First-principles data

Q: What does r²SCAN+rVV10 give for a surface S atom (bonded to 3 Zn; accepting an H bond from S; 1.9 Å below the surface's top heavy atom; one of 4 alike) of zinc-blende ZnS(110), with one H2S for each top Zn, a third of them split into SH and H (remark: the surface is metastable, as it has a lower form)?
A: The shortest bond length S-Zn is 2.26 Å, the longest bond length S-Zn is 2.30 Å and the hydrogen-bond length from H to its acceptor (accepted from S) is 2.38 Å.